DFT results

Compound & System & Functional & Remark & IR intensity per cell with the field normal to the surface [km/mol] \\
\hline
low-cristobalite SiO$_2$(101) (single-silanol coverage: 4.9 nm⁻²) & band of the O-H stretch of hydrogen-bonded OH bonded to Si (one mode per cell) at the reacting site after the step O-SiMe3* + WF6 → O-WF5* + SiMe3F (earlier: SiMe3(NMe2) binds at O-H and loses NMe2 as HNMe2), A$_{cell}$ = 1.6 nm² & PBEsol & not checked against measurements; the product may have lower forms & 73 \\